Simulation summary

* low-density non-crystalline SiO2, one triplet O2 molecule, at one cell's lowest site, centred 3.03 Å from the nearest atom of the undisturbed glass, closest contact O to O 3.07 Å, at rest: r²SCAN+rVV10 (remark: the glass is a bond-switching model; the search can miss sites where the gas takes an electron or reacts) harmonic wavenumber ν̃ of the highest-frequency guest mode in a rigid glass matrix 1630 cm-1, 2nd highest guest harmonic frequency in the frozen-host approximation 100 cm-1, harmonic vibrational frequency of the guest's 3rd highest mode with the glass atoms frozen 80 cm-1, 4th highest guest harmonic frequency in the frozen-host approximation 70 cm-1, 5th highest guest harmonic frequency in the frozen-host approximation 60 cm-1, 6th highest guest harmonic frequency in the frozen-host approximation 40 cm-1
* gaseous Sc(OH)⁻, doublet, anion of: hydroxoscandium: ωB97X-D3(BJ) Sc Hirshfeld charge -0.63 e, total Hirshfeld charge on the hydroxido ligand -0.37 e, Hirshfeld N_α − N_β for the Sc atom 0.99, sum of Hirshfeld spin populations on O and H of the hydroxo ligand 0.01
* non-crystalline InGaZnO4, O atom (bonded to 1 In, 1 Ga and 1 Zn at 1.80 to 2.18 Å), defect-free, quenched sample 2: HSE06 on r²SCAN geometries (remark: such values missed their lab check; a learned potential made the glass) nuclear quadrupole coupling constant C_Q of ¹⁷O 5.80 MHz
* a-InGaZnO (In:Ga:Zn = 2:1:2), H atom (neighbours Zn at 1.57 Å (which has 3 O), Zn at 1.74 Å (3 O); nearest O at 2.23 and 2.72 Å) at an O vacancy holding one H (charge -1; as H on metal; the missing O was bonded to 1 In, 1 Ga and 2 Zn; nearest metals Ga at 1.5 Å, In at 1.9 Å, Zn at 2.2 Å, In at 3.0 Å and In at 3.6 Å): HSE06 on r²SCAN geometries (remark: such values missed their lab check, which had only other elements; a learned potential made the glass; metals trap two of the electrons, and in HSE06 such forms are almost never as stable as charge +1) C_Q(²H) 0.067 MHz, quadrupolar asymmetry 0.60
* the reaction AlH3Cl* → AlH2Cl* + H* on Al/Rh-terminated RhAl(110): harmonic transition-state theory on r²SCAN+rVV10//rev-vdW-DF2 (remark: the same calculation in rev-vdW-DF2 missed its lab check on barriers) base-10 logarithm of the forward reaction rate constant in s⁻¹ at 200 °C 12.7, base-10 logarithm of the forward reaction rate constant in s⁻¹ at 300 °C 12.8, base-10 logarithm of the forward reaction rate constant in s⁻¹ at 400 °C 12.8, log10 k_b (s⁻¹ per site, unit coverages) at 300 °C 6.5
* clean ruthenium (0001) surface, tetrakis(dimethylamido)hafnium adsorbed on a full inhibitor layer of acetic acid (bound by AcOH → C2H3O2* + ½ H2; 7.6 per nm²), less one molecule per cell,, 1.57 nm² cell, gas at 10 Pa: transition-state theory on r²SCAN+rVV10 (remark: not checked against measurements; with estimated vibrations) base-10 logarithm of the equilibrium fractional coverage of the intact adsorbate at 250 °C, without reactions -10.2
* wurtzite ZnO in P63mc, oxygen monovacancy, net spin 1 μB at charge +1 and 0 μB at charge 0: HISS (remark: one charge is never the lowest (negative U)) configuration-coordinate difference ΔQ between the q = +1 and q = 0 equilibrium geometries 5.63 amu^½ Å, largest single-atom relaxation between charge states +1 and 0 0.38 Å
* diamond-cubic Ge in Fd-3m, substitutional aluminum, charge -1, no free-carrier scattering, 1e20 defects/cm³: PBEsol (partly with r²SCAN force constants) + T-matrix and Boltzmann transport (remark: the same calculation in r2SCAN missed its lab check on dopants that give free carriers; the host's gap nearly or wholly closes in this functional) average inverse relaxation time for phonon-defect scattering at 0.5 THz (force-constant change ΔK only) 0.010 ns⁻¹, average inverse relaxation time for phonon-defect scattering at 1 THz (force-constant change ΔK only) 0.20 ns⁻¹, average inverse relaxation time for phonon-defect scattering at 1.5 THz (force-constant change ΔK only) 2.3 ns⁻¹, average inverse relaxation time for phonon-defect scattering at 2 THz (force-constant change ΔK only) 23 ns⁻¹, average inverse relaxation time for phonon-defect scattering at 3 THz (force-constant change ΔK only) 17 ns⁻¹, average inverse relaxation time for phonon-defect scattering at 4 THz (force-constant change ΔK only) 0.83 ns⁻¹
* aqueous cleavage of the Si-F bond of Si(OSiH3)3-F (a cluster model of fluorinated SiO2) by HO2⁻ (keeping its O-O bond), 3 further explicit waters, etchant at 1 mol/L, associative path: ωB97M-V/C-PCM//B3LYP-D4 (remark: this method missed its lab check) ΔG(separated reactants → reactant complex) at 25 °C 23.5 kJ/mol, free energy ΔG of the reaction intermediate referenced to infinitely separated reactants (adduct, 25 °C) -22.2 kJ/mol, Gibbs free energy of TS2 (Si–F bond cleavage) relative to the separated reactants at 25 °C 11.1 kJ/mol, Gibbs free energy change from the separated reactants to the product complex at 25 °C -5.6 kJ/mol
* amorphous HfO2 with 6.7 OH/nm², reaction O-H* + Hf(MeCp)2Me(OMe) → O-Hf(MeCp)2(OMe)* + CH4 (Hf(MeCp)2Me(OMe) = methoxo(methyl)bis(methylcyclopentadienyl)hafnium) at a full inhibitor layer of butylphosphonic acid (bound by BuPO3H2 + OH* → PC4H10O3* + H2O; 3.3 per nm²), less one molecule per cell,, 1.19 nm² cell, gas at 10 Pa: transition-state theory on r²SCAN+rVV10 (remark: not checked against measurements; a product has no bond to the surface, and might desorb; a surface atom is drawn up, over an unknown barrier; an unconfirmed saddle; one patch of a glass that a learned potential made; with estimated vibrations) log10 k_r (reverse reaction, k_r in s⁻¹) at 250 °C 1.3
* P substituting for Ru at the coincidence interface of RuAl(110) with Ti-terminated TiN(111), one solute atom per 1.64 nm², matched at 13:21 surface cells, rotated by 11.3°, TiN strained by 1.7% and -1.2%: DFT-r2SCAN (remark: not checked against measurements; an idealized interface, with no sites tried inside the TiN; a lower, rearranged form isn't counted; the conductor would break within itself first) ΔE_FS of a substitutional solute, bulk RuAl site to RuAl fracture surface (negative if bound) -2.09 eV
* silicon (100) surface, initially bare with p(2×2) buckled dimers, after adsorption of 0.8 × 10¹⁴ HF molecules/cm², reaction HF(g) → HF(surface, split or whole), 1.18 nm² cell: HSE06//r²SCAN+rVV10 (remark: r2SCAN+rVV10 missed its lab check on metals) ΔE_r averaged over coverage from 0 to this value -2.94 eV
* aqueous conversion of [Mn(C2H6O7P2)(H2O)4] (octahedral, sextet, ligand bound by 2 phosphoryl O, protonated at alcohol O and phosphoryl O ×2) to [Mn(C2H6O7P2)(H2O)5] (octahedral, sextet, ligand bound by 1 phosphoryl O, protonated at alcohol O and phosphoryl O ×2), balanced by liquid water; ligand, in any protonation state: 1-hydroxyethane-1,1-diphosphonate: ωB97M-V/SMD//B3LYP-D4 with no outer waters (remark: not checked against measurements) ΔG°(25 °C) 22.3 kJ/mol
* bare W(110), reaction HfCp2Cl2 → C10H9Cl2Hf* + H* (by C-H scission; HfCp2Cl2 = dichlorobis(cyclopentadienyl)hafnium) at a full inhibitor layer of aniline (bound by aniline → C6H6N* + ½ H2; 2.0 per nm²), 1.48 nm² cell, gas at 10 Pa: transition-state theory on optB88-vdW//r²SCAN+rVV10 (remark: not checked against measurements; assumes that the H is carried off; with estimated vibrations) log10 of the site-normalised net rate (s⁻¹) at 150 °C, parallel reactions not considered 3.5, log10 of the site-normalised net rate (s⁻¹) at 250 °C, parallel reactions not considered 2.6, log10 of the site-normalised net rate (s⁻¹) at 350 °C, parallel reactions not considered 1.9
* vacuum-separated ZrO2 (010) slab containing 6 cation planes and constructed from the antipolar orthorhombic structure (space group Pbca), indexed on a 10.1 × 5.3 × 5.1 Å cell, with 2 × (O replaced by 2 F) on each face per 51 Å² cell: r²SCAN+rVV10 (remark: not checked against measurements) surface formation energy (mean of both faces, relative to the crystal and free HF and H2O at 0 K) 0.07 J m⁻², relative energy ΔE with the bulk m-phase (P21/c) and isolated HF and H2O at 0 K as reference states 39.1 meV per cation, bulk energy of the parent phase with respect to monoclinic P21/c bulk 21.0 meV per cation, energy of the exchange reaction between the bare film and HF, evolving H2O, per O replaced by 2 F (negative if exothermic) -3.047 eV, absolute vacuum-level difference between the two surfaces 0.00 eV, ionisation potential shift relative to the clean slab (measured from the bulk valence band maximum, averaged over the two faces) -0.61 eV
* bare Mo(110), reaction MoCl5 → MoCl4* + Cl* at a full inhibitor layer of 1-octanethiol (bound by OctSH → C8H17S* + ½ H2; 5.9 per nm²), 1.54 nm² cell, gas at 10 Pa: transition-state theory on r²SCAN+rVV10 (remark: not checked against measurements; from a constrained structure, not a true saddle; the adsorbed precursor is ionized, so this holds only at about one per cell; the top may be a constrained point on the way into the layer; with estimated vibrations) log10 of the pre-exponential factor for the reaction from the adsorbed state in s⁻¹ at 400 °C 12.2, log10 of the surface reaction rate constant relative to the adsorbed state, k in s⁻¹, T = 400 °C -10.5
* perovskite SrTiO3 with 4 Sr replaced by Ba in a supercell of 8 formula units, one quasi-random cell, (110) film at +2% biaxial strain, space group Cc, pseudocubic axes a ≤ b: PBEsol on r²SCAN+rVV10 geometries (remark: this method missed its lab check; for one orientation of the dopants) high-frequency dielectric constant along a 5.90, electronic dielectric constant ε_∞ along b 5.90, high-frequency dielectric constant along c 5.62
* 4H-SiC in P63mc, selenium dopant on a carbon site, 4H polytype, hexagonal (h) C site, charge +2, no free-carrier scattering, 1e20 defects/cm³, averaged over directions: HSE06 (partly with r²SCAN force constants) + T-matrix and Boltzmann transport (remark: the same calculation in r2SCAN missed its lab check on dopants that give free carriers; the defect's scattering is probably a little low) phonon heat conductivity at a temperature of 200 K 299 W m-1 K-1, phonon heat conductivity at a temperature of 400 K 138 W m-1 K-1, phonon heat conductivity at a temperature of 600 K 95.0 W m-1 K-1
* a-InGaZnO (In:Ga:Zn = 10:1:1), O atom (bonded to 4 In at 2.07 to 2.41 Å), defect-free, quenched sample 3: LAK on r²SCAN geometries (remark: such values missed their lab check; a learned potential made the glass) nuclear quadrupole coupling constant C_Q of ¹⁷O 3.54 MHz
* α-Al2O3, arsenic interstitial: G0W0 from r²SCAN + r²SCAN relaxation energies (remark: a lower state may be missing; an unsure finite-size correction; the host's gap may be too narrow; not converged with the cell's size; not checked against measurements) (3+/+) charge transition level above the VBM 5.00 eV
* indium gallium oxide (amorphous, 1 In per 5 Ga), In atom (bonded to 6 O; 2.47 Å from the defect) at interstitial H (charge -1; as H on metal; nearest metals Ga at 1.6 Å, In at 2.5 Å, Ga at 3.0 Å, Ga at 3.2 Å and Ga at 3.5 Å): HSE06 on r²SCAN geometries (remark: such values missed their lab check, which had only other elements; a learned potential made the glass; usually not the lowest form at this charge) nuclear quadrupole interaction constant C_Q(¹¹⁵In) 117 MHz
* complex stacking fault on (1 1 1) with displacement vector 1/6[1 1 -2] in L12 Al3Sc: r²SCAN + Landauer transport (remark: this method missed its lab check on pure metals' clean boundaries) ASR (area-specific resistance) 0.952 fΩ m², average electron reflection coefficient 34.1 %, areal Landauer conductance 0.3586 ×10¹⁵ S/m²
* wurtzite Al0.75Sc0.25N with B on 12.5% of the cation sites, stress-free, one quasi-random Al30Sc12B6N48 cell: DFT-PBEsol √(C_33^D/ρ) 8.98 km s⁻¹
* CoSi2 in Fm-3m, free-standing 0.75 nm thick (110) film, 4 atomic layers, with 5 H atoms/nm² adsorbed in an ordered layer on the top face, 300 K, current along [1-10]: DFT-r2SCAN (remark: not checked against measurements) width-normalised Sharvin conductance G_Sh/W 6.52 G₀/nm, Sharvin conductance per unit cross section G_Sh/A 0.672 ×10¹⁵ S/m², Sharvin conductance per unit area relative to the bulk value 0.841, σ/σ_bulk in the constant relaxation time approximation with τ = τ_bulk 0.478, ballistic conductance ratio G/G_clean (same crystallographic direction) 0.898
* Hf(NH2) + Cl⁻ channel of DEA to gaseous HfCl(NH2): PBE0-D3(BJ)//ωB97X-D3(BJ) (remark: not checked against measurements; the spin-orbit correction may lower a closed shell slightly too much) thermodynamic threshold energy at 0 K 1.68 eV
* bare GaAs(110), reaction Hf(NMe2)4 → Hf(NMe2)3* + NMe2* (dissociative adsorption), 1.35 nm² cell: r²SCAN+rVV10 (remark: not checked against measurements) pre-reaction adsorption energy, negative when bound -2.05 eV, E_rxn (product vs. separated reactants) -1.21 eV, reaction energy ΔE, separated reactants → product, at the most favorable site found -1.67 eV
* β-Si3N4(0001) surface terminated with 6.0 NH2 and 6.0 NH per nm², band of the antisymmetric C-H stretch of CH3 bonded to O (mixed with the symmetric C-H stretch of CH3 bonded to C; 2 modes per cell) at the reacting site after the step N-H* + Hf(MeCp)2Me(OMe) → N-Hf(MeCp)2(OMe)* + CH4, 1.5 nm² cell: DFT-PBEsol (remark: the product may have lower forms) mean bond length ⟨r⟩ of the stretching bonds 1.109 Å
* gaseous CH2BrI, name: bromoiodomethane: ωB97X-D3(BJ) zero-point energy correction 0.768 eV, lowest harmonic vibrational frequency 147 cm-1, highest vibrational frequency in the harmonic approximation 3247 cm-1
* aqueous cleavage of the Si-O bond of Si(CH2Cl)(OH)2-OSiH3 (a cluster model of a low-k film or a silane's monolayer) by HF, 3 further explicit waters, etchant at 1 mol/L, associative path: ωB97M-V/C-PCM//B3LYP-D4 (remark: this method missed its lab check) ΔG‡ at 25 °C (maximum rise in G from the reactants or any prior minimum) 66.6 kJ/mol, common logarithm of the transition-state theory (TST) rate per bond per second in 1 molar etchant at 25 °C 1.1
* substrate-free TiO2 film (tetragonal rutile, P42/mnm) with (110) orientation and 4 layers of cations, 2×1 cell, with 2 × (O replaced by 2 F) on each face per 38 Å² cell: r²SCAN on r²SCAN+rVV10 geometries (remark: not checked against measurements; these methods wrongly put other TiO2 phases below rutile) energy relative to the bulk rutile (P42/mnm) phase and free HF and H2O at 0 K -159.4 meV per cation
* gaseous FeCpCl(CO), name: carbonylchloro(cyclopentadienyl)iron: B2GP-PLYP-D3(BJ)//ωB97X-D3(BJ) (remark: the singlet is spin-contaminated, so the true gap may differ much; a ground state's spin is unsure) ΔE_elec(singlet − triplet) 0.41 eV
* wurtzite AlN in P63mc, complex formed by a carbon dopant on a nitrogen site and a hydrogen interstitial, charge 0, atom: C with 1 H at 1.09 Å and 4 Al at 1.94 to 1.99 Å, part of the defect: HSE06 ΔSCF on r²SCAN geometries (remark: such values missed their lab check) C 1s BE shift referenced to the carbon-on-nitrogen defect with charge -1 2.30 eV